Simulation summary

When a Ta₂C (101̄0) contact to ZnSnSb₂ (101) is calculated with r2SCAN+rVV10 with HSE06 band edges (remark: this method failed a lab check: a barrier's change between two metals on one substrate), the Ec − EF at the interface is 0.33 eV and the EF − Ev at the interface is 0.04 eV. We ran r2SCAN with HSE06 band edges on HfZn₂ in contact with α-Ga₂O₃ (0001) (remark: this method failed its lab check) and found that its Ec − EF at the interface is 0.17 eV and its EF − Ev at the interface is 4.45 eV. When Fm-3m TaC(100) on P-3m1 Mg3Nb6O11(01-12) is calculated with r2SCAN+rVV10 with HSE06 band edges (remark: this method failed a lab check: a barrier's change between two metals on one substrate), the Ec − EF at the interface is 0.50 eV and the EF − Ev at the interface is 0.69 eV. We ran r2SCAN+rVV10 with HSE06 band edges on a Pt (100) contact to BaSiO₃ (001) (remark: this method failed a lab check: a barrier's change between two metals on one substrate) and found that its Ec − EF at the interface is 3.31 eV and its EF − Ev at the interface is 3.15 eV. We ran r2SCAN+rVV10 with HSE06 band edges on an AuSn (101̄1) contact to InP (110) (remark: this method failed a lab check: a barrier's change between two metals on one substrate) and found that its Ec − EF at the interface is 0.46 eV and its EF − Ev at the interface is 0.92 eV. We ran r2SCAN+rVV10 with HSE06 band edges on In(101) on NaF(110) (rock salt structure) and found that its Ec − EF at the interface is 2.91 eV. When Ti₃Rh₅ in contact with 4H-SiC (0001) is calculated with r2SCAN with HSE06 band edges (remark: this method failed its lab check), the Ec − EF at the interface is 1.24 eV and the EF − Ev at the interface is 1.90 eV. We ran r2SCAN with HSE06 band edges on Ag in contact with In₂AsP (001) (remark: this method failed a lab check: a barrier's change between two contacts on one III–V crystal; this method failed a lab check: a barrier's change between two nitrides or other such compounds on Si or Ge) and found that its Ec − EF at the interface is -0.03 eV and its EF − Ev at the interface is 0.78 eV. When Se_Si substitutional impurity at the TiSi(111)∥Si(001) interface (at a coverage of 1.12 × 10¹⁴ atoms cm⁻²) is calculated with HSE06 (remark: an idealized interface; the same calculation in r2SCAN failed its lab check), the Schottky barrier height for electrons is 0.66 eV and the barrier height for hole injection from the contact is 0.49 eV. We ran r2SCAN+rVV10 with HSE06 band edges on a Cu₃Au (111) contact to PtS₂ (0001) (remark: this method failed a lab check: a barrier's change between two metals on one substrate) and found that its Ec − EF at the interface is 0.53 eV and its EF − Ev at the interface is 0.67 eV. When a PrH₂ (111) contact to Ga₇Te₁₀ (011̄2) is calculated with r2SCAN+rVV10 with HSE06 band edges (remark: this method failed a lab check: a barrier's change between two metals on one substrate; 4f levels left out), the Ec − EF at the interface is 0.53 eV and the EF − Ev at the interface is 0.96 eV. When a CoSi₂ (111) contact to hexagonal BN (0001) is calculated with r2SCAN+rVV10 with HSE06 band edges (remark: this method failed a lab check: a barrier's change between two metals on one substrate), the Ec − EF at the interface is 3.67 eV and the EF − Ev at the interface is 1.85 eV. We ran r2SCAN+rVV10 with HSE06 band edges on a Nb₄O₅ (201) contact to Si (111) (remark: this method failed a lab check: a barrier's change between two metals on one substrate) and found that its Ec − EF at the interface is 0.58 eV and its EF − Ev at the interface is 0.54 eV. When P-6m2 TaN(11-20) on R-3c AlF3(01-12) is calculated with r2SCAN+rVV10 with HSE06 band edges (remark: this method failed a lab check: a barrier's change between two metals on one substrate), the Ec − EF at the interface is 3.33 eV and the EF − Ev at the interface is 7.41 eV. When PdGe on AlAs(001) is calculated with r2SCAN with HSE06 band edges (remark: this method failed a lab check: a barrier's change between two contacts on one III–V crystal; this method failed a lab check: a barrier's change between two nitrides or other such compounds on Si or Ge), the Ec − EF at the interface is 0.94 eV and the EF − Ev at the interface is 1.06 eV. When the interface between W (110) and bixbyite-structured In₂O₃ (110) is calculated with r2SCAN+rVV10 with HSE06 band edges (remark: the interface didn't stay intact), the Ec − EF at the interface is -0.39 eV. When MnB in contact with β-Ga₂O₃ (001) is calculated with r2SCAN with HSE06 band edges (remark: this method failed its lab check), the Ec − EF at the interface is 0.28 eV and the EF − Ev at the interface is 3.91 eV. We ran r2SCAN+rVV10 with HSE06 band edges on a NdPt₂ (110) contact to ZnSnO₃ (112̄0) (remark: this method failed a lab check: a barrier's change between two metals on one substrate; 4f levels left out) and found that its Ec − EF at the interface is -0.10 eV and its EF − Ev at the interface is 3.25 eV. When R32 Ni3S2(01-12) on Cc Cu2SiSe3(010) is calculated with r2SCAN+rVV10 with HSE06 band edges (remark: this method failed a lab check: a barrier's change between two metals on one substrate), the Ec − EF at the interface is 0.69 eV and the EF − Ev at the interface is 0.72 eV. We ran r2SCAN with hybrid band edges on amorphous Ga0.9Zr0.1O1.55 on GaSb (remark: a learned potential made the glass; this method failed its lab check) and found that its Ec(Ga₀.₉Zr₀.₁O₁.₅₅) - Ec(GaSb) is 0.39 eV and its Ev(GaSb) - Ev(Ga₀.₉Zr₀.₁O₁.₅₅) is 4.018 eV. We ran r2SCAN with hybrid band edges on amorphous Al0.8Sc0.2O0.91N0.39 on GaN (remark: a learned potential made the glass; this method failed a lab check: barrier for electrons) and found that its Ec(Al₀.₈Sc₀.₂O₀.₉₁N₀.₃₉) - Ec(GaN) is 1.613 eV. When Si→As substitution at the TiC(111)∥4H-SiC(0001) interface (at a coverage of 3.05 × 10¹⁴ atoms cm⁻²) is calculated with HSE06 (remark: the cell has a built-in field; a lone dopant may differ; an idealized interface; the same calculation in r2SCAN failed its lab check on Si and Ge), the Schottky barrier height for electrons is 0.99 eV and the barrier height for hole injection from the contact is 2.15 eV. When RhGe in contact with 4H-SiC (0001̄) is calculated with r2SCAN with HSE06 band edges (remark: this method failed its lab check), the Ec − EF at the interface is 1.34 eV and the EF − Ev at the interface is 1.80 eV. When NiSb₂ in contact with GaN (0001) is calculated with r2SCAN with HSE06 band edges (remark: this method failed its lab check), the Ec − EF at the interface is 0.81 eV and the EF − Ev at the interface is 2.34 eV. We ran r2SCAN with HSE06 band edges on Lu₅Si₃ in contact with InAs (001) (remark: this method failed its lab check) and found that its Ec − EF at the interface is -0.50 eV and its EF − Ev at the interface is 0.75 eV. When ZrSi₂ in contact with AlN (0001) is calculated with r2SCAN with HSE06 band edges (remark: this method failed its lab check), the Ec − EF at the interface is 2.81 eV and the EF − Ev at the interface is 2.80 eV. When RhGa in contact with AlGaN₂ (0001̄) is calculated with r2SCAN with HSE06 band edges (remark: this method failed its lab check), the Ec − EF at the interface is 2.11 eV and the EF − Ev at the interface is 2.07 eV. When WNi4 on InAlP2(001) is calculated with r2SCAN with HSE06 band edges (remark: this method failed its lab check), the Ec − EF at the interface is 1.08 eV and the EF − Ev at the interface is 1.15 eV. When MoIr₃ in contact with 4H-SiC (0001) is calculated with r2SCAN with HSE06 band edges (remark: this method failed its lab check), the Ec − EF at the interface is 2.27 eV and the EF − Ev at the interface is 0.86 eV. When TiNi in contact with InAlAs₂ (110) is calculated with r2SCAN with HSE06 band edges (remark: this method failed its lab check), the Ec − EF at the interface is 0.36 eV and the EF − Ev at the interface is 1.00 eV. When 4H-SiC covered by a-NbO₁.₈₂N₀.₄₅ is calculated with r2SCAN with hybrid band edges (remark: a learned potential made the glass; this method failed a lab check: barrier for electrons), the Ec(Nb₁O₁.₈₂N₀.₄₅) - Ec(4H-SiC) is -0.713 eV. We ran HSE06 on Ag/Si junction, Ag(111) on Si(111), with substitutional B on the Si site at the interface (at a coverage of 1.95 × 10¹⁴ atoms cm⁻²) (remark: a nearly equal site gives another shift; an idealized interface; the same calculation in r2SCAN failed its lab check) and found that its Schottky barrier height for electrons is 0.81 eV and its barrier height for hole injection from the contact is 0.34 eV.